Simulation summary

[PBEsol] hexagonal SrHgSn (space group P6₃mc, no. 186), after r2SCAN structural relaxation: ballistic conductance per area (across the (0001) plane) = 0.0835 ×10¹⁵ S/m², ballistic conductance per area (across the (10-10) plane) = 0.112 ×10¹⁵ S/m², ballistic conductance per area (across the (11-20) plane) = 0.113 ×10¹⁵ S/m², ballistic conductance per area (across the (10-11) plane) = 0.108 ×10¹⁵ S/m²